First-principles data

SOGGA predicts that the (100) facet of Pt2CuZn (No. 139) (thickness t = 9.9 Å) has a calculated bandgap of 0.0 eV.
DFT (r2SCAN) gives the (010) facet of FeIr5 (No. 8) (thickness t = 5.4 Å) a γ_surf of 3.1 J m⁻².
DFT (PBEsol) gives Ba2Pd4SbS7 (No. 1) (long dopant–dopant distance) a calculated HOMO-LUMO gap of 0.000 eV.
r2SCAN+SOC gives the (100) facet of MgPd2 (No. 62) (thickness t = 10.9 Å) a density of states within about 0.2 eV of the Fermi energy of 0.375 states/eV per atom.
optB88-vdW gives Y2Pd6PS7 (No. 146) (long dopant–dopant distance) a density of states within about 0.4 eV of the Fermi energy of 0.254 states/eV per atom.
DFT (PBEsol) gives a neutral Al monovacancy (site 1 of 4) in WMoCuAl9 (No. 149) (pure-element reservoirs, 36-atom supercell) a formation enthalpy of 1.9 eV.
hybrid DFT (HSE06) gives LaRu2AlO6 (Pmn21) (remark: doubtful: it includes the strain energy of another functional's geometry) a heat of formation of -1.9 eV/atom.
DFT (PBEsol) gives a substitutional Pt impurity at the Si site in orthorhombic MgSiN2 (on 1 of 8 sublattice sites) a M_tot per cell of 2 μB and a highest spin magnetic moment among all atomic sites of 0.585 μB.
rVV10 predicts that Ca2MnI6 (No. 148) has a Hill-averaged shear modulus G_H of 8.91 GPa, a Young's modulus (Voigt–Reuss–Hill average) of 22.89 GPa, a C11 of 37.26 GPa, a C12 of 11.82 GPa, a C13 of 10.01 GPa and a C33 of 24.58 GPa.
HSE12s predicts that the (0001) surface of Rb2KAs (P63/mmc) (10.7 Å film) (remark: doubtful: it includes the strain energy of another functional's geometry) has a γ_surf of 0.2 J m⁻².
DFT (r2SCAN) predicts that neutral antisite Ru on the Al sublattice (site 1 of 2) in Ba2RuAlO6 (No. 166) (calculated in a cell of 40 atoms) (remark: not the ground state; doubtful: the moment doesn't fit the electron count, so bands are partly filled on this k-mesh) has a calculated HOMO-LUMO gap of 0.000 eV.
DFT (PBEsol) predicts that the (010) facet of BaAu4As2 (No. 12) (thickness t = 13.2 Å) (remark: doubtful: this method may have relaxed the cell to another structure than the given one) has a workfunction of 4.3 eV.